First-principles data

We ran HISS on near-interface Ga_Al in an a-Al₂O₃/a-InGa₃Zn₂O₈ stack (0.2 Å deep in the a-InGa₃Zn₂O₈ layer measured from interface 1, bonded to 5 O) (remark: one site in one model; shallow levels aren't counted) and found that its lowest-formation-energy charge state across the whole amorphous InGa₃Zn₂O₈ band gap is 0.00 e.